Calculated properties

WMoO6 [P4/mmm] by DFT (PBE) (remark: doubtful: the gap is so narrow that the bands may be inverted) -> hole mass (harmonic mean over directions) 1.908 m_e
TiSnO4 [Pnc2] by r2SCAN0 -> computed band gap 5.71 eV